{"formula": "calcium rhodium cobalt boride (Ca2Rh3Co2B4)", "sg": "Fmmm", "xc": "GGA-PBEsol", "Debye temperature derived from elastic moduli [K]": 545.5}
{"formula": "scandium indium nitride (Sc5In3N8)", "sg": "R-3m", "xc": "GGA-PBEsol", "Debye temperature derived from elastic moduli [K]": 651.0}
{"formula": "Ge7Si3", "sg": "Imm2", "xc": "PET-MAD-S 1.6 (machine-learned potential)", "Debye temperature derived from elastic moduli [K]": 366.3}
{"formula": "lithium gallium iodide (Li3GaI4)", "sg": "I4/mmm", "xc": "DFT-LDA", "Debye temperature derived from elastic moduli [K]": 196.0}
{"formula": "copper silver nickel oxide (CuAg2Ni3O6)", "sg": "C2/m", "xc": "r2SCAN meta-GGA", "remark": "doubtful", "Debye temperature derived from elastic moduli [K]": 311.2}
{"formula": "CdB2PbO6", "sg": "R-3", "xc": "HSE06 hybrid DFT", "Debye temperature derived from elastic moduli [K]": 426.8}
{"formula": "Ba2Ag2AsSb", "sg": "P-6m2", "xc": "HSE06 hybrid DFT", "Debye temperature derived from elastic moduli [K]": 228.4}
{"formula": "strontium nickel chloride (SrNiCl6)", "sg": "R-3m", "xc": "HSE06 hybrid DFT", "remark": "doubtful: it relaxed to a cell whose proportions differ from the given one's by over 8%", "Debye temperature derived from elastic moduli [K]": 132.8}
{"formula": "Zn2BiSbO6", "sg": "R-3", "xc": "PBEsol+U+D3(BJ)", "Debye temperature derived from elastic moduli [K]": 396.1}
{"formula": "Ta-Zn-Ga-Al compound TaZnGaAl", "sg": "I-4m2", "xc": "GGA-PBEsol", "Debye temperature derived from elastic moduli [K]": 411.9}
{"formula": "Ru-Ir compound RuIr2", "sg": "P-3m1", "xc": "r2SCAN meta-GGA", "Debye temperature derived from elastic moduli [K]": 480.1}
{"formula": "MgSnN2", "sg": "I41/amd", "xc": "HSE06 hybrid DFT", "Debye temperature derived from elastic moduli [K]": 678.0}
{"formula": "MgBeGe2P4", "sg": "I-4", "xc": "GGA-PBEsol", "Debye temperature derived from elastic moduli [K]": 447.9}
{"formula": "magnesium scandium selenide (MgSc2Se)", "sg": "R-3m", "xc": "HSE06 hybrid DFT", "Debye temperature derived from elastic moduli [K]": 337.8}
{"formula": "YInS2", "sg": "R-3m", "xc": "SOGGA", "Debye temperature derived from elastic moduli [K]": 284.0}
{"formula": "Ru-Cu compound RuCu5", "sg": "Cmmm", "xc": "GGA-PBEsol", "Debye temperature derived from elastic moduli [K]": 351.9}